Computed values

HSE06 hybrid DFT run on Si vacancy with added H near the interface of SiO2 on Si(001) (model 3), distance from interface 1 into the Si: 3.4 Å (remark: one site in one model; one charge is only metastable; includes a wider rearrangement of the stack; this method missed its lab check) finished: ε(-1/-2) − E_VBM, Si = 1.52 eV
RPBE run on fcc Ir (space group Fm-3m), Al migration by the vacancy mechanism, path: the lowest for long-range travel, on Ir's site, paired with a vacancy of Ir (remark: the same calculation in PBEsol missed its lab check) finished: lowest principal component of the activation elastic dipole tensor, transition state minus the orientation average of the ground state (positive if the crystal expands) = -1.9 eV, intermediate principal component of the activation elastic dipole, saddle point minus orientation-averaged ground state (positive if it expands the crystal) = 3.2 eV, ΔP_max, largest principal elastic dipole of the transition state after subtracting the orientation-averaged ground-state dipole (positive for dilatation of the crystal) = 14.2 eV
transition-state theory on optB88-vdW//r²SCAN+rVV10 run on bare W(110), reaction HfCl4 → HfCl3* + Cl* at a full inhibitor layer of (dimethylamino)dimethyl(octyl)silane (bound by SiMe2(nOct)(NMe2) → SiC11H26N* + CH3*; 1.3 per nm²), less one molecule per cell,, 1.48 nm² cell, gas at 10 Pa (remark: not checked against measurements; with estimated vibrations) finished: log10(k/s⁻¹) from the adsorbed state at 250 °C = 12.9
r²SCAN-D4//rev-vdW-DF2 run on solid Co(acac)3, molecular crystal, space group P21/c, 4 formula units per primitive cell (remark: the same calculation in rev-vdW-DF2 missed its lab check on differences between like compounds) finished: energy of sublimation in the static-lattice approximation = 135.8 kJ mol⁻¹, latent heat of sublimation at 298 K = 129.1 kJ mol⁻¹, static sublimation energy (D4 dispersion term only) = 80.4 kJ mol⁻¹
r²SCAN-D4/SMD//B3LYP-D4 with no outer waters run on reaction of [Zn(H₂O)₆]²⁺ with H₃SiO₄⁻ in water to give [Zn(H₃SiO₄)(H₂O)₅]⁺ and H₂O, ligand, in any protonation state: silicate (remark: the same calculation in ωB97M-V/SMD missed its lab check; the method's mean absolute error on like measurements is 8.8 log units) finished: base-10 logarithm of the binding constant K at 25 °C = 10.1
ωB97M-V//ωB97X-D3(BJ) run on Cl atom loss from gaseous BCl(OH) to form B(OH) (remark: not checked against measurements) finished: bond dissociation energy D_0 = 3.02 eV
TASK run on oxygen vacancy with incorporated nitrogen near the interface between amorphous HfO₂ and the amorphous InGa₃Zn₂O₈ beneath it, 0.2 Å into the a-HfO₂ from interface 1 (remark: one site in one model; one charge is only metastable; the glass itself may hold the carrier; includes a wider rearrangement of the stack; its depth differs with its charge; the same calculation in HSE06 missed its lab check) finished: thermodynamic charge-state transition energy (+2/+1) measured from the valence band top of amorphous InGa₃Zn₂O₈ = 2.73 eV
PBEsol on rescaled r²SCAN geometries (VASP) run on SiC (space group F-43m), Tl on Si's site at the intrinsic stacking fault on (111), charge -1, relative to its site in the bulk on the polar fault's lower-energy side (remark: not checked against measurements; uncertain by about 0.01 eV from the potential step across the fault) finished: site energy ΔE in a hexagonal (h) stacking environment, 0.3 Å from the centre of the planar defect towards the cation-terminated face = 0.120 eV, E_site (hexagonal stacking, 2.2 Å from the fault midplane toward the anion face) = -0.022 eV
RPBE on rescaled rev-vdW-DF2 geometries run on substitutional B at the Ti site 1.0 Å below the Si-terminated C54-TiSi₂(111) surface, B relaxes to an off-site position, axes chosen so that a < b < c (remark: the same calculation in rev-vdW-DF2 missed its lab check on pure metals; the clean surface is partly reconstructed; a host atom moved far off its site) finished: formation energy of substitutional B at the Ti site relative to BH₃(g) − 3/2 H₂(g) and Ti(s) = 2.08 eV
r²SCAN-D4//PBE0-D3(BJ) run on gas-phase reaction SiCl3N(C(CH3)(NCH(CH3)2))(CH(CH3)2) → SiCl3N(C(CH3)(NCHCH3))(CH(CH3)2) + CH3 (remark: not checked against measurements) finished: 298 K enthalpy of reaction = 276.8 kJ mol⁻¹
r²SCAN+rVV10 run on Si₀.₅Ge₀.₅(100)-(2×1), with one F on each dimer atom, etch step F2(g) → F (on a further Si) + F (on its neighbour Si and a further Ge), with the surface's Si-Ge parted (the first reaction of F2 near the Si-Ge dimer bond of (*Ge)(*GeF)(*Si)SiF), four-coordinate silicon site, initial bond distances 1.59 Å to fluorine, 2.36 Å to silicon, 2.39 and 2.47 Å to germanium, 1.22 nm² cell (remark: this method missed its lab check on barriers; another bond may react more easily; one random arrangement of the alloy) finished: ΔE‡ relative to the adsorbed state = 0.06 eV, E_TS − E_separated reactants = -0.19 eV, reverse barrier = 5.47 eV, overall barrier height, max(E_j − E_i) for state j after state i = 0.06 eV
ωB97M-V//r²SCAN+rVV10 run on 5-fold site of α-AlF₃(011̄2), reaction Al* + 3 F* + CO(g) → Al vacancy + AlF3(CO)(g) at a top Al atom (originally bonded to 5 F), 1.92 nm² surface cell (remark: not checked against measurements) finished: overall ΔE per removed atom = 4.84 eV
RPBE ΔSCF on r²SCAN+rVV10 geometries run on clean Cu(111), C atom (in C2H6ClSi; bonded to 3 H and Si; one of 2 alike) of reacted SiMe2Cl2 (split into C2H6ClSi (on Cu) and Cl (on Cu)), adsorbate coverage of 1.14 per nm² (remark: not checked against measurements; other products may be lower) finished: core-level C 1s binding-energy shift (relative to C bonded to 3 H and Si in gaseous SiMe2Cl2, after adding the adsorbate-free surface's work function) = -2.14 eV
harmonic transition-state theory on optB88-vdW//rev-vdW-DF2 run on CH₂C(O)CHCO* + O* -> CHC(O)CHCO* + OH* on Co (0001) (remark: the same calculation in rev-vdW-DF2 missed its lab check on barriers) finished: 200 °C forward rate constant per site at unit coverages, log10(k/s⁻¹) = -1.4, 300 °C forward rate constant per site at unit coverages, log10(k/s⁻¹) = 1.1, 400 °C forward rate constant per site at unit coverages, log10(k/s⁻¹) = 2.9, 300 °C reverse rate constant per site at unit coverages, log10(k/s⁻¹) = 6.2
r²SCAN-D4//PBE0-D3(BJ) run on gas-phase reaction Si(NEtMe)4 + HF → SiF(NEtMe)3 + HNEtMe (remark: not checked against measurements) finished: molar enthalpy of reaction, Δ_rH_m, at 298 K = -98.9 kJ mol⁻¹
ωB97X-D3(BJ) run on reactant complex of the gas-phase reaction Al(CH3CH(CH3)O)(CH3)2 + Si(OOH)(OSiH3)3 → Al(OOSi(OSiH3)3)(CH3CH(CH3)O)(CH3) + CH4, singlet; second reactant: a molecular model of a hydroperoxide; surface modeled: silica finished: length of the Al–C bond that is cleaved in the reaction = 1.96 Å, aluminum-carbon bond order from Mayer analysis for the bond that the reaction breaks = 1.12, length of the H–O bond that is cleaved in the reaction = 0.97 Å, hydrogen-oxygen bond order from Mayer analysis for the bond that the reaction breaks = 0.94, r(Al–O) for the bond made in the reaction = 2.91 Å, Al-O MBO (bond formed on reaction) = 0.12
r2SCAN meta-GGA run on Be-Hf co-doped wurtzite AlN with 4.17% Be and 4.17% Hf on the cation sites, fully relaxed, one Al₄₄Be₂Hf₂N₄₈ SQS, lowest unconstrained polarization switching pathway found for 48 f.u. (remark: not checked against measurements) finished: polarisation switching barrier = 80.3 meV per formula unit
r2SCAN meta-GGA run on amorphous GaZnO_x (Ga/Zn = 5/1), O atom (bonded to 3 Ga at 1.84 to 1.90 Å), pristine, quenched model 2 (remark: such values missed their lab check; a learned potential made the glass) finished: electric quadrupole coupling constant C_Q of the O-17 nucleus = 4.43 MHz, EFG tensor asymmetry = 0.51
r2SCAN meta-GGA run on polar orthorhombic (Pca21) Hf0.5Zr0.5O2 with Ce on 6.25% of the cation sites, (001) film at -1% biaxial strain, one quasi-random Hf15Zr15Ce2O64 cell (remark: not checked against measurements) finished: mean static dielectric constant at fixed strain = 23.9, through-thickness static dielectric constant at fixed strain = 25.6, orientationally averaged ε_∞ = 5.02, static relative permittivity ε_r along the long axis a at constant strain = 20.8, clamped static relative permittivity along b = 25.3, static dielectric constant parallel to the polarization axis c at constant strain = 25.6
rev-vdW-DF2 run on dissociation of adsorbed CH₂C(C)C(CH₃)CO into adsorbed CHC(C)C(CH₃)CO and H on Ru(101̄5) (remark: not checked against measurements) finished: reaction energy at infinite separation of the adsorbed species = 0.23 eV
DFT (PBEsol) run on wurtzite GaN with Y on 33.3% of the cation sites, (0001) film at -1% biaxial strain, one quasi-random Ga32Y16N48 cell (remark: not checked against measurements) finished: electromechanical coupling coefficient k_t² = 8.6 %
ωB97M-V/SMD//B3LYP-D4 run on first intermediate in the aqueous cleavage of the Si-O bond of Si(NH2)3-OSiH3 (a cluster model of silicon oxynitride) by water, 3 further explicit waters, in pure water, associative path; at this point: adduct finished: Wiberg bond index of the Si–O bond to the leaving group = 0.61, IAO net charge q(Si) of the central atom = 1.77 e, leaving O atom charge (IAO) = -1.03 e
r²SCAN+rVV10 run on clean Si0.75Ge0.25(001)-2×1, band of the symmetric Si-H stretch of SiH2 bonded to Si (one mode per cell) at the reacting site after the step Si2H6(g) → Si2H5* + H* (at the two atoms of one dimer (bare Si and bare Si)), 2.4 nm² cell (remark: the product may have lower forms) finished: average length of the stretching bonds = 1.484 Å, Cartesian force constant of the bonded pair projected onto the bond axis = 16.7 eV/Å²
r2SCAN meta-GGA run on monoclinic zirconium(IV) oxide, complex formed by a N atom occupying an O lattice site and a Si atom occupying a Zr lattice site, charge -1, on the O site with 4 Zr at 2.15 to 2.27 Å, atom: Si with 3 O at 1.66 to 1.69 Å and 1 N at 1.75 Å, part of the defect finished: ground-state partial charge on silicon from Bader analysis = 3.09 e